Formula, Space group, Theory, Density of states N(E) averaged over approximately EF ± 0.4 eV [states/eV per atom], Spin polarization near the Fermi level [%], Largest atomic spin magnetic moment [Bohr magnetons]
In₂CrTeO₈, "Cmmm, orthorhombic", PBEsol, 0.201, 84.59, 1.711